Task: estimate the ωB97M-V//PBE0-D3(BJ) result for the gas-phase reaction SiF2I2 → SiF2 + I2 (remark: not checked against measurements).
Answer: enthalpy of reaction at 298 K 265.6 kJ mol⁻¹

Task: estimate the transition-state theory on rev-vdW-DF2//r2SCAN+rVV10 (no better than guessing on published processes) result for the initial uptake of HfI4 after the inhibitor bis(dimethylamino)dimethylsilane (100 Pa; a full layer wherever it stays) on clean W(110) vs. amorphous SiO₂ with 4.1 OH/nm² (partial pressure of the precursor: 10 Pa) (remark: this method missed its lab check on sticking probabilities; first steps on ideal surfaces, not a film's selectivity; one patch of a glass that a learned potential made; the limits are for a further step that takes 1 s or no time; the reference surface relaxed to a lower form; the slab has a lower form; this approach missed its lab check on selectivity; uptake on SiO2 may be too high; uptake on W(110) is rough).
Answer: lower limit of log10 of the uptake-rate ratio W(110)/SiO₂ at 150 °C -7.4, lower limit of log10 of the uptake-rate ratio W(110)/SiO₂ at 250 °C -5.8, upper estimate of log10 of the uptake rate on W(110) relative to SiO₂ at 150 °C -1.9 and upper estimate of log10 of the uptake rate on W(110) relative to SiO₂ at 250 °C -1.4

Q: What does DFT-r2SCAN give for F on the C site in 4H-SiC (No. 186) (k configuration on the C sublattice, M(q = +2) = 1 μ_B, M(q = +1) = 0 μ_B) (remark: one charge is never the lowest (negative U); such values missed their lab check)?
A: The emission FWHM at 0 K for electron capture in charge state +2 is 0.30 eV.

Task: estimate the r2SCAN+rVV10 result for bis(diethylamino)silane adsorbed on bare tungsten(110) (in-plane cell area 1.13 nm²) (remark: crowded by its periodic images).
Answer: molecular ΔE_ads (negative for binding) -4.07 eV

Q: What does harmonic transition-state theory on optB88-vdW//rev-vdW-DF2 give for the decomposition of adsorbed Al(N(CH₃)₂)3Cl to adsorbed Al(N(CH₃)₂)3 and adsorbed Cl on RhAl(110) terminated by both Al and Rh (remark: the same calculation in rev-vdW-DF2 missed its lab check on barriers)?
A: The log10 k_fwd (s⁻¹) at 200 °C is 3.2, the log10 k_fwd (s⁻¹) at 300 °C is 5.1, the log10 k_fwd (s⁻¹) at 400 °C is 6.4 and the log10 of the reverse rate constant in s⁻¹ at 300 °C, per site at unit coverages is 1.1.

Task: estimate the DFT-PBEsol result for the clean Ti-terminated TiN(111) surface with an adsorbed Mo_3 cluster (lowest-energy structure found, unreacted with the surface) (remark: the same calculation in r2SCAN+rVV10 missed its lab check; includes a change of the slab's own moment; the program warned about an electronic state; the slab's magnetism may be an artefact).
Answer: energy gain per atom on clustering of isolated adatoms (positive if clustering is favourable) 0.84 eV and ΔE for detaching one adatom to infinite separation on the surface 0.94 eV

Task: estimate the DFT-r2SCAN result for an In atom (neighbours O at 2.09, 2.10 and 2.15 Å; H at 1.75 Å; nearest metal Ga at 3.05 Å; 1.75 Å from the defect) at an O vacancy holding one H (charge 0; as H on metal; the missing O was bonded to 2 In and 2 Zn; nearest metals In at 2.1 Å, Zn at 2.4 Å, In at 2.4 Å, Zn at 2.6 Å and Ga at 4.1 Å) in a-InGaZnO₄ (low density, 5.24 g/cc) (remark: not checked against measurements; a learned potential made the glass; this method's Ga and In couplings were 30 to 70% too small in two measured radicals; the isotropic part lacks core polarization; this form is never the stable one in HSE06).
Answer: isotropic part of the ¹¹⁵In hyperfine tensor 867 MHz, smallest-magnitude eigenvalue of the In-115 hyperfine matrix 848 MHz, ¹¹⁵In HFCC (intermediate-magnitude principal component) 848 MHz and ¹¹⁵In hyperfine interaction along the principal axis of strongest coupling 906 MHz

Task: estimate the optB88-vdW//rev-vdW-DF2 result for the dissociation of SiH₄* into SiH₃* and H* on the Si-terminated C54 TiSi₂(111) surface precovered with 17.6 Ti atoms/nm² (slab cell with a surface area of 1.36 nm²) (remark: the same calculation in rev-vdW-DF2 missed its lab check on clean surfaces' barriers; the program warned about an electronic state; the saddle is mainly another motion than the bond's breaking).
Answer: saddle-point energy with respect to the gaseous reactant -0.46 eV